At the TASK on r²SCAN geometries level, Sn-substituted cubic BN (F-43m) ([Sn] = 2.7×10²¹ cm⁻³, 3.12% of B sites) (periodic array of neutral dopants, at the undoped r2SCAN lattice, no spin-orbit coupling) (remark: the same calculation in HSE06 missed its lab check) shows a calculated change in the gap between the host-like VBM and CBM on doping of -0.228 eV.

According to LAK on r²SCAN geometries, GaAs (F-43m) with Al on 3.12% of the Ga sites (6.9×10²⁰ cm⁻³) (periodic array of neutral dopants, at the undoped r2SCAN lattice, no spin-orbit coupling) (remark: the same calculation in HSE06 missed its lab check) has a calculated change in the gap between the host-like VBM and CBM on doping of 0.041 eV.

According to TASK on r²SCAN+rVV10 geometries, hexagonal 2H-MoTe2 (P63/mmc) with Mo sites 4.17% occupied by Os (5.4×10²⁰ dopants/cm³) (bulk layered crystal, periodic array of neutral dopants, at the undoped r2SCAN+rVV10 lattice, site symmetry mm2, no spin-orbit coupling) (remark: not checked against measurements; other states lie between the host-like edges) has a calculated change in the gap between the host-like VBM and CBM on doping of 0.036 eV.

At the LAK on r²SCAN geometries level, CdTe (F-43m) at a substitutional Al doping level of 4.5×10²⁰ cm⁻³ (Cd-site dopant fraction x = 3.12%) (periodic array of neutral dopants, at the undoped r2SCAN+rVV10 lattice, no spin-orbit coupling) (remark: the same calculation in HSE06 missed its lab check) shows a calculated change in the gap between the host-like VBM and CBM on doping of -0.023 eV.

According to LAK on r²SCAN geometries, SiGe (F-43m) at a substitutional Pb doping level of 3.7×10²⁰ cm⁻³ (Ge-site dopant fraction x = 1.56%) (ordered alloy, periodic array of neutral dopants, at the undoped r2SCAN lattice, no spin-orbit coupling) (remark: the same calculation in HSE06 missed its lab check) has a calculated change in the gap between the host-like VBM and CBM on doping of -0.031 eV.

At the TASK on r²SCAN geometries level, the P63mc phase of ZnO incorporating 2.6×10²¹ As atoms per cm³ in place of 6.25% of its Zn atoms (periodic array of neutral dopants, at the undoped r2SCAN lattice, site symmetry m, no spin-orbit coupling) (remark: the same calculation in HSE06 missed its lab check) shows a calculated change in the gap between the host-like VBM and CBM on doping of 0.361 eV.

According to HSE06 on r²SCAN geometries, heavily Ge-doped diamond (Fd-3m, doping concentration 2.8 × 10²¹ cm⁻³, 1.56% of C lattice sites) (periodic array of neutral dopants, at the undoped r2SCAN lattice, no spin-orbit coupling) (remark: this method missed its lab check; other states lie between the host-like edges) has a calculated change in the gap between the host-like VBM and CBM on doping of -0.236 eV.

According to LAK on r²SCAN geometries, ZnSe (F-43m) with Cl on 3.12% of the Se sites (6.9×10²⁰ cm⁻³) (periodic array of neutral dopants, at the undoped r2SCAN lattice, no spin-orbit coupling) (remark: the same calculation in HSE06 missed its lab check) has a calculated change in the gap between the host-like VBM and CBM on doping of -0.038 eV.

According to TASK on r²SCAN geometries, heavily Ce-doped In2O3 (Ia-3) with 3.12% substitution on the In sublattice (9.5×10²⁰ cm⁻³) (periodic array of neutral dopants, site beside 6 O, at the undoped r2SCAN lattice, site symmetry 2, no spin-orbit coupling) (remark: the same calculation in HSE06 missed its lab check; another form is close in energy, and other methods may prefer it; dopant states pin the Fermi level, so the carrier count is an estimate) has a calculated change in the gap between the host-like VBM and CBM on doping of 0.122 eV.

At the TASK on r²SCAN geometries level, β-Ga2O3 (space group C2/m) doped with 6.3×10²⁰ cm⁻³ B substituting for 1.67% of the Ga (periodic array of neutral dopants, site beside 4 O, at the undoped r2SCAN lattice, site symmetry m, no spin-orbit coupling) (remark: the same calculation in HSE06 missed its lab check; another form is close in energy, and other methods may prefer it; other states lie between the host-like edges) shows a calculated change in the gap between the host-like VBM and CBM on doping of 0.017 eV.

According to r²SCAN on r²SCAN+rVV10 geometries, 2H-MoTe2 (P63/mmc) with Nb on 2% of the Mo sites (2.6×10²⁰ cm⁻³) (bulk layered crystal, periodic array of neutral dopants, at the undoped r2SCAN+rVV10 lattice, no spin-orbit coupling) (remark: the same calculation in HSE06 missed its lab check) has a calculated change in the gap between the host-like VBM and CBM on doping of -0.015 eV.

At the TASK on r²SCAN geometries level, monoclinic β-Ga2O3 (C2/m) with 1.67% of the Ga atoms replaced by V (6.3×10²⁰ cm⁻³) (periodic array of neutral dopants, site beside 6 O, at the undoped r2SCAN lattice, no spin-orbit coupling) (remark: not checked against measurements; other states lie between the host-like edges) shows a calculated change in the gap between the host-like VBM and CBM on doping of 0.051 eV.